Simulation summary

the reaction AlH(N(CH3)2)2* → Al(N(CH3)2)2* + H* on Al-terminated RuAl(100) was studied in RPBE//rev-vdW-DF2 (remark: this method puts whole depositions too far uphill), where its reaction energy (each species adsorbed separately) equals 0.86 eV. P on C's site in Si2CN4 (Aea2) was studied in HSE06 hybrid DFT (remark: this charge state isn't settled), where its distance from the P atom to its nearest neighbour, N (charge +1) equals 1.49 Å, its displacement of the P atom from the lattice site (charge +1) equals 0.63 Å, its distance from the P atom to its nearest neighbour, N (charge 0) equals 1.53 Å, its displacement of the P atom from the lattice site (charge 0) equals 0.55 Å, its distance from the P atom to its nearest neighbour, N (charge -1) equals 1.58 Å and its displacement of the P atom from the lattice site (charge -1) equals 0.69 Å. The oxygen interstitial (O_{i}) in wurtzite AlN (P63mc, #186) (charge -2, atom: Al with 1 O at 1.79 Å and 4 N at 1.96 to 2.01 Å, 1.8 Å from the defect) was studied in HSE06 ΔSCF on r2SCAN geometries (remark: such values missed their lab check, which had only other elements), where its core-level Al 2p binding-energy shift (relative to the perfect crystal) equals -1.26 eV. An ordered monolayer of the thiol C6H6S (R-SH → RS* + ½ H2, R = phenyl) on pristine Ag(111) (areal density 4.63 nm⁻², 2-molecule supercell) was studied in rev-vdW-DF2 (remark: this kind of calculation missed its lab check; without the metal adatoms that real thiolates bind; such tilts were far too large), where its mean tilt of the tails from the surface normal equals 24 degrees. Cu(111) with 1/4 ML of substitutional Ni in the topmost layer was studied in RPBE (remark: the added element's arrangement is assumed), where its work function equals 4.66 eV. A boron substitutional next to an indium substitutional (B_{Si}–In_{Si}) in diamond cubic Si (Fd-3m, #227) (ground-state configuration in each charge state) was studied in HSE06 hybrid DFT (remark: the pair may not be bound), where its transition level above the valence band top at a hydrostatic volume change of -1.5% (-1/-2) equals 0.617 eV, its transition level above the valence band top at a hydrostatic volume change of +1.5% (-1/-2) equals 0.637 eV, its transition level above the valence band top at -2% biaxial strain in the (001) plane in the most favourable orientation (-1/-2) equals 0.545 eV, its transition level above the valence band top at +2% biaxial strain in the (001) plane in the most favourable orientation (-1/-2) equals 0.498 eV, its transition level above the valence band top at -1% strain under uniaxial stress along [110] in the most favourable orientation (-1/-2) equals 0.565 eV and its transition level above the valence band top at +1% strain under uniaxial stress along [110] in the most favourable orientation (-1/-2) equals 0.600 eV. Within r2SCAN+rVV10, Y on the Hf sublattice at the 180° domain boundary on (100) in polar orthorhombic Hf0.5Zr0.5O2 (Pca2_1, No. 29) (domains sharing one tetragonal pattern with their polar layers in register, cation types alternating plane by plane along c, charge -1, defect site (0, 0, 0) of the paraelectric parent cell, wall coverage of one defect per 51 Å²) (remark: not checked against measurements; the two domains differ here, though by symmetry they shouldn't; uncorrected for its images' field, which can attract the wall) is found to have a size of its energy difference between the two domains of 0.034 eV. Sn(O)H → SnO + H (gas phase) was studied in PBE0-D3(BJ)//ωB97X-D3(BJ) (remark: not checked against measurements), where its bond dissociation energy at 0 K equals 0.88 eV. the transition state for the gas-phase abstraction reaction MoOF4 + SiCl3 → MoOF3 + SiCl3F (on the S = 1/2 spin surface) was studied in ωB97X-D3(BJ), where its net spin population on the first reactant's atoms equals 0.34. Within PBE0-D3(BJ)//ωB97X-D3(BJ), the gas-phase dissociative electron attachment e⁻ + Mo(C4H6)(CO) → Mo(CO)⁻ + 1,3-C4H6 (ligand: butadiene) (remark: not checked against measurements; a ground state's spin is unsure) is found to have a thermochemical threshold energy at 0 K of 2.11 eV. A C atom (in C14H17Ru; bonded to 3 C and Ru; one of 2 alike) of the adsorbed product of the step Ru(EtCp)2 → C14H17Ru* + H* (Ru(EtCp)2 dissociates at a C-H bond of an ethyl's CH3) on Ir(111)-(2×2) with 0.25 ML of O in fcc sites (adsorbed at an areal density of 0.98/nm²) was studied in r2SCAN ΔSCF on r2SCAN+rVV10 geometries (remark: its lab check passed, but had no case like this; the product may have lower forms), where its core-level C 1s binding energy (from the Fermi level, calibrated to one measured line) equals 283.98 eV. Within DFT-LDA, polar orthorhombic (Pca21) Hf0.5Zr0.5O2 with Gd on 6.25% of the cation sites and compensating vacancies on 1.56% of the O sites ((001) film at -2% biaxial strain, one quasi-random Hf15Zr15Gd2O63 cell, single domain, axis 1 the long one and 3 along the polarization as counted from fluorite) (remark: not checked against measurements) is found to have a piezoelectric constant e33 of -1.19 C/m², a piezoelectric constant e31 of -0.39 C/m², a piezoelectric constant e32 of -1.71 C/m², a piezoelectric constant e15 of 0.07 C/m² and a piezoelectric constant e24 of 0.87 C/m². An O atom (bonded to 2 In and 2 Ga; 2.69 Å from the defect) at an O vacancy holding one H (charge -1; as H on metal; the missing O was bonded to 1 In, 1 Ga and 2 Zn; nearest metals Zn at 1.6 Å, Zn at 1.9 Å, Ga at 2.2 Å, In at 2.6 Å and Ga at 3.0 Å) in a-InGaZnO4 (cooling rate 3 K/ps) was studied in HSE06 on r2SCAN geometries (remark: such values missed their lab check; a learned potential made the glass; metals trap two of the electrons, and in HSE06 such forms are almost never as stable as charge +1), where its quadrupole coupling C_Q of ¹⁷O equals -3.99 MHz. Mo on Hf's site in monoclinic HfO2 (P21/c) (net spin 2 μB at charge -2 and 1 μB at charge -3) was studied in HSE06 hybrid DFT (remark: one charge is never the lowest (negative U)), where its mass-weighted displacement ΔQ between the charge states (-2/-3) equals 4.78 amu^½ Å and its largest displacement of an atom between the charge states (-2/-3) equals 0.40 Å. ligand exchange between [Sn(OH)6]²⁻ and H2O2 in water (yielding [Sn(HO2)(OH)5]²⁻ + H2O) (ligand, in any protonation state: peroxide) was studied in DLPNO-CCSD(T)/CBS//B3LYP-D4 plus ωB97M-V/SMD solvation with no outer waters (remark: not checked against measurements, and ωB97M-V/SMD's mean absolute error on binding constants is 8.1 log units), where its log10 of the equilibrium constant at 25 °C equals 2.5. Within DFT (PBEsol), GB diffusion of Si in fcc Al, Σ9 (221)[1-10] symmetric tilt boundary (remark: the same calculation in r2SCAN missed its lab check) is found to have a segregation energy from its most stable site in bulk Al (negative if bound) of -0.20 eV. Within rev-vdW-DF2 on r2SCAN+rVV10 geometries, one Pd atom on free-standing monolayer 1H-MoS2 with Re in place of one Mo (remark: not checked against measurements) is found to have a barrier to pass through the sheet from where it lands of 4.63 eV. the dissociation of adsorbed Al(CH3)3Br into adsorbed Al(CH3)3 and Br on W(110) was studied in harmonic transition-state theory on rev-vdW-DF2 (remark: this method missed its lab check on barriers; no saddle, as the path falls straight to the products; further bonds break past the saddle), where its log10 of the backward rate constant in s⁻¹ (300 °C, per site at unit coverages) equals 12.4. Within r2SCAN-D4/SMD//B3LYP-D4, the formation of HF and Si(OOH)(OSiH3)3 from SiF(OSiH3)3 and H2O2 in aqueous solution (undissociated solutes at 1 mol L⁻¹ in pure water, no explicit solvent molecules) (remark: checked against only a few measurements; the continuum hydrates HF too weakly) is found to have a Gibbs energy of reaction at 25 °C of 57.7 kJ/mol. Within rev-vdW-DF2//r2SCAN+rVV10, the reaction Mo(NMe2)4 → C8H23MoN4* + H* (by C-H scission; Mo(NMe2)4 = tetrakis(dimethylamido)molybdenum) at a full inhibitor layer of acetic acid (bound by AcOH → C2H3O* + O* + ½ H2; 3.9 per nm²) on bare Mo(110) surface (1.54 nm² surface unit cell) (remark: not checked against measurements; an unconfirmed saddle) is found to have a transition-state energy (relative to the separated reactants) of 0.21 eV and a shift of the transition-state energy by the inhibitor (inhibited less uninhibited surface, each at its best site) of 3.75 eV. the F-loss channel forming CoHF⁻ in DEA to gaseous CoHF2 was studied in r2SCAN-D4//ωB97X-D3(BJ) (remark: not checked against measurements), where its thermochemical threshold energy at 0 K equals 2.37 eV. Within B2GP-PLYP-D3(BJ)//ωB97X-D3(BJ), the gas-phase dissociative electron attachment e⁻ + RuCp(allyl)(CO) → Ru(allyl)(CO) + Cp⁻ (remark: not checked against measurements) is found to have a thermochemical threshold energy at 0 K of 2.85 eV. AlCu4 (P213, #198) was studied in rev-vdW-DF2 (remark: not checked against measurements), where its harmonic free energy of formation at 200 °C equals -0.119 eV/atom, its harmonic free energy of formation at 300 °C equals -0.120 eV/atom and its harmonic free energy of formation at 400 °C equals -0.121 eV/atom. Within optB88-vdW//rev-vdW-DF2, Ru(C2H4)(ads) → Ru(ads) + C2H4(ads) on Ru(0001) (remark: this method puts whole depositions too far uphill) is found to have a reaction energy (each species adsorbed separately) of -0.02 eV. A Ga atom (bonded to 5 O at 1.86 to 2.20 Å) in amorphous oxide with a metal composition of In:Ga:Zn = 4:1:1 (defect-free, melt-quenched sample 1) was studied in HSE06 on r2SCAN geometries (remark: such values missed their lab check; a learned potential made the glass), where its quadrupole coupling C_Q of ⁷¹Ga equals 23.7 MHz. Within ωB97M-V//ωB97X-D3(BJ), gaseous In(OiPr)3 (name: triisopropoxoindium) is found to have a O 2p share of the orbital emptied by vertical ionization of 75 %, a C 2p share of the orbital emptied by vertical ionization of 17 % and a root-mean-square radius of the orbital emptied by vertical ionization of 1.6 Å. Within rev-vdW-DF2//r2SCAN+rVV10, HfCp(NMe2)3 adsorbed on bare rutile TiO2(110) (coverage 0.87 per nm², intact) (remark: not checked against measurements; depends on the slab's thickness; at best metastable, as a reacted form is lower in r2SCAN+rVV10) is found to have an adsorption energy (negative if bound) of -0.98 eV. The reaction O-[C5H10F3Si]* + Ru(EtCp)2 → O-Ru(EtCp)* + [C5H10F3Si]EtCp (Ru(EtCp)2 = bis(ethylcyclopentadienyl)ruthenium) at a full inhibitor layer of (dimethylamino)dimethyl(3,3,3-trifluoropropyl)silane (bound by SiMe2(C2H4CF3)(NMe2) + H* → SiC5H10F3* + C2H7N; 0.7 per nm²) on methylated amorphous SiO2 with 2.8 Si-CH3/nm² and 1.4 OH/nm² (model of SiOCH) (A = 1.45 nm², P = 10 Pa) was studied in transition-state theory on optB88-vdW//r2SCAN+rVV10 (remark: not checked against measurements; a higher saddle may lie on the way; from a constrained structure, not a true saddle; one patch of a glass that a learned potential made; the slab may have a lower form; with estimated vibrations), where its log10 of the net rate per site in s⁻¹, ignoring competing reactions (150 °C) equals -37.0, its log10 of the net rate per site in s⁻¹, ignoring competing reactions (250 °C) equals -29.2 and its log10 of the net rate per site in s⁻¹, ignoring competing reactions (350 °C) equals -23.8. An ordered monolayer of the phosphonic acid C4H11O3P (R-PO(OH)2 → RPO3H* + H*, R = butyl, H* on a surface anion) on clean monoclinic WO3(001) was studied in rev-vdW-DF2 (remark: not checked against measurements; a small difference, which magnifies errors; at one density or more, protons moved, so the layer isn't quite the equation's product), where its reaction energy per added molecule (on going from 1.84 to 3.69 per nm², negative if favourable) equals -2.0 eV. an isolated neutral O–P atom pair (lowest-energy state found, classical scattering from the repulsive branch, as a function of c.m. collision energy) was studied in scalar-relativistic r2SCAN (remark: not checked against measurements), where its momentum-transfer cross section (at 100 eV) equals 2.01 Å², its momentum-transfer cross section (at 300 eV) equals 1.13 Å², its momentum-transfer cross section (at 1000 eV) equals 0.463 Å² and its momentum-transfer cross section (at 3000 eV) equals 0.183 Å². the gas-phase dissociative ionization e⁻ + Rh(chd) → Rh⁺ + chd + 2 e⁻ (chd: 1,3-cyclohexadiene) was studied in PBE0-D3(BJ)//ωB97X-D3(BJ) (remark: not checked against measurements; an atom's spin-orbit lowering may be too small), where its thermochemical threshold energy at 0 K equals 9.48 eV. Within HSE06 hybrid DFT, H added to a threefold-coordinated Si atom (bonded to three C) near the 4H-SiC(11-20)–SiO2 interface (Δz = 0.8 Å into 4H-SiC from interface 2) (remark: one site in one model; a lower structure may be missing; this method missed its lab check) is found to have a binding energy (positive if bound) relative to a free H atom (charge 0 before and after) of 3.66 eV, a binding energy (positive if bound) relative to a free H atom (Fermi level at the VBM of 4H-SiC) of 1.97 eV, a binding energy (positive if bound) relative to a free H atom (Fermi level at mid-gap of 4H-SiC) of 3.53 eV and a binding energy (positive if bound) relative to a free H atom (Fermi level at the CBM of 4H-SiC) of 3.46 eV.